* MgCl$_{2}$ (10-14), ligand transfer Cl* + Htfac → tfac* + HCl (tfac = trifluoroacetylacetonate), which hands tfac to a top Mg atom (originally bonded to 5 Cl), 1.56 nm² cell: r²SCAN+rVV10 new O–Mg bond length in the product 2.17 angstrom